Al2EuPdZn in Fmm2, no. 42 | PBEsol+U | calculated Eg: 0.00 eV